DFT results

V3CrMn in Cmcm, (001) surface, 4.0 Å film | PET-OMat-S (machine-learned potential) | surface energy 2.83 J/m2
NaCl-type InP, Fe-for-In substitution (FeIn), 12.5% Fe-doped | DFT-PBEsol | density of states within about 0.4 eV of the Fermi level 0.667 states/eV per atom | spin polarisation near the Fermi level -17.73 % | net spin moment of the cell 1.497 μB | largest spin moment on one atom 1.305 μB
TiMoC, (11-20) surface slab, with a thickness of about 8 Å | MS-PBEl | density of states within about 0.2 eV of the Fermi level 0.755 states/eV per atom
BaCaCuAl in R3m, neutral Cu vacancy, 28-atom cell, from the pure elements | DFT-r2SCAN | formation energy 0.95 eV